First-principles data

[r2SCAN-D4//ωB97X-D3(BJ)] entrance-channel complex of the gas-phase AlCl3 + H → AlCl2 + HCl abstraction, multiplicity = 2 (remark: not checked against measurements): enthalpy at 298 K relative to the separated reactants = -26.1 kJ/mol
[rev-vdW-DF2] SiHI3 surface species on a Mo3Si(110) slab with silicon termination: shortest bond from adsorbate I to surface Mo = 2.90 Å, shortest bond from adsorbate Si to surface Si = 2.42 Å, longest I-Si bond length within the adsorbate = 2.77 Å, Si-H bond length within the adsorbate = 1.50 Å
[optB88-vdW//r2SCAN+rVV10] clean Ru(0001) surface, reaction Ru(tmm)(CO)3 → Ru(tmm)(CO)2* + CO* (Ru(tmm)(CO)3 = tricarbonyl(trimethylenemethane)ruthenium) at a full inhibitor layer of ethanol (bound by EtOH → C2H5O* + ½ H2; 5.7 per nm²), less one molecule per cell,, in-plane cell area 1.57 nm² (remark: not checked against measurements; the inhibitors move aside, over an unknown barrier; the top may be a constrained point on the way into the layer): transition-state energy (relative to the separated reactants) = 0.05 eV, shift of the transition-state energy by the inhibitor (inhibited less uninhibited surface, each at its best site) = 3.20 eV
[r2SCAN-D4//ωB97X-D3(BJ)] the reactant complex of the gas-phase abstraction Ru(EtCp)(dmpd) + H → Ru(cyclo[C(CHCH3)CHCHCHCH])(dmpd) + H2, doublet; dmpd: 2,4-dimethylpentadienyl (remark: not checked against measurements): enthalpy at 298 K relative to the separated reactants = -1.8 kJ/mol
[DD-r2SCAN] beta-Si3N4 (P63/m), Si on N's site next to a vacancy of N, on the N site with 3 Si neighbours at a mean 1.74 Å and the N site with 3 Si neighbours at a mean 1.74 Å, net spin 1 μB at charge -1 and 0 μB at charge -2 (remark: one charge is never the lowest (negative U); such values missed their lab check): emission width at 0 K (electron capture at charge -1) = 0.50 eV, emission width at 0 K (hole capture at charge -2) = 0.54 eV
[r²SCAN] near-interface Si dangling bond backed by three O, SiO2 on Si(110), 4.3 Å into the amorphous SiO2 from interface 2, total charge 0, reaction: Si• + H2 → Si-H + H (remark: one path at one site in one model; the products have a lower arrangement; the same calculation in HSE06 missed its lab check): energy of the final state relative to the neutral dangling bond alone and H2 in the gas = 0.48 eV
[ωB97X-D3(BJ)] gaseous ReO3H⁺, doublet, rearranged, cation of: hydridotrioxorhenium: highest Hirshfeld spin population on one O atom = 0.04, Hirshfeld spin population on the H atom = 0.00
[r2SCAN+rVV10] glassy HfO2, one H2 molecule, solute at rest in its lowest-energy site in one amorphous cell, centred 2.18 Å from the nearest atom of the solute-free host, minimum solute–host separation r(H–O) = 1.97 Å (remark: a learned potential made the glass; for the intact gas, which may also react with the glass): harmonic wavenumber of the guest with the glass held still (highest mode) = 4080 cm-1, harmonic wavenumber of the guest with the glass held still (2nd highest mode) = 1060 cm-1, harmonic wavenumber of the guest with the glass held still (3rd highest mode) = 770 cm-1, harmonic wavenumber of the guest with the glass held still (4th highest mode) = 560 cm-1, harmonic wavenumber of the guest with the glass held still (5th highest mode) = 490 cm-1, harmonic wavenumber of the guest with the glass held still (6th highest mode) = 370 cm-1